* ScHfP (P4/nmm): r²SCAN density 7.540 g/cm³, mean distance to the nearest neighbour 2.725 Å, lattice constant a 3.932 Å, lattice constant c 7.248 Å, mean distance from the P site to its 9 nearest neighbours 2.799 Å
* Ta4Co3Ni (Amm2): GGA-PBEsol density 14.38 g/cm³, mean distance to the nearest neighbour 2.530 Å, lattice constant a 4.158 Å, lattice constant b 2.869 Å, lattice constant c 18.57 Å, mean distance from the Ta site to its first shell of neighbours 2.688 Å
* AgCu2PbSe4 (I-42m): r²SCAN density 6.396 g/cm³, mean distance to the nearest neighbour 2.461 Å, lattice constant a 5.793 Å, lattice constant c 11.73 Å, mean distance from the Pb site to its 4 nearest neighbours 2.711 Å
* Ga5AgSeS7 (R3m): HSE density 4.585 g/cm³, mean distance to the nearest neighbour 2.383 Å, lattice constant a 7.292 Å, lattice constant c 17.93 Å, mean distance from the Ga site to its first shell of neighbours 2.472 Å
* Nb2Co3Al (P4/mmm): r²SCAN density 8.309 g/cm³, mean distance to the nearest neighbour 2.552 Å, lattice constant a 2.776 Å, lattice constant c 10.10 Å, mean distance from the Nb site to its 14 nearest neighbours 2.804 Å
* ordered Ba0.5Ca0.5PdSi (P4mm): r²SCAN density 5.268 g/cm³, mean distance to the nearest neighbour 2.728 Å, lattice constant a 4.335 Å, lattice constant c 7.487 Å, mean distance from the Pd site to its 4 nearest neighbours 2.488 Å
* CdSc2HfO6 (P-6m2): r²SCAN density 5.939 g/cm³, mean distance to the nearest neighbour 2.049 Å, lattice constant a 3.505 Å, lattice constant c 12.53 Å, mean distance from the Sc site to its 6 nearest neighbours 2.241 Å
* Sn2GePb5 (Imm2): r²SCAN density 7.391 g/cm³, mean distance to the nearest neighbour 2.855 Å, lattice constant a 9.449 Å, lattice constant b 9.487 Å, lattice constant c 13.49 Å, mean distance from the Pb site to its 4 nearest neighbours 2.922 Å
* CaZrP2O8 (C2/m): HSE density 3.335 g/cm³, mean distance to the nearest neighbour 1.633 Å, lattice constant a 8.269 Å, lattice constant b 5.339 Å, lattice constant c 7.247 Å, β of the conventional cell 89.75 °
* Mn5Os (Amm2): r²SCAN density 11.58 g/cm³, mean distance to the nearest neighbour 2.439 Å, lattice constant a 4.029 Å, lattice constant b 2.553 Å, lattice constant c 12.97 Å, mean distance from the Os site to its 12 nearest neighbours 2.539 Å
* FeNi7 (P-6m2): GGA-PBEsol density 9.225 g/cm³, mean distance to the nearest neighbour 2.448 Å, lattice constant a 4.919 Å, lattice constant c 4.009 Å, mean distance from the Fe site to its 12 nearest neighbours 2.461 Å
* BeMg4Se5 (I-4): HSE density 3.448 g/cm³, mean distance to the nearest neighbour 2.409 Å, lattice constant a 9.122 Å, lattice constant c 5.801 Å, mean distance from the Mg site to its 4 nearest neighbours 2.570 Å